DFT results

HCHO* → CH₂* + O* on ethylbenzene-precovered Ru(0001) (1.3 molecules/nm²), 1.59 nm² cell, PhEt: ethylbenzene; optB88-vdW//rev-vdW-DF2 (remark: the same calculation in rev-vdW-DF2 missed its lab check on clean surfaces' barriers; any barrier to entering the layer is left out); energy of the transition state relative to the gas-phase reactant: -0.50 eV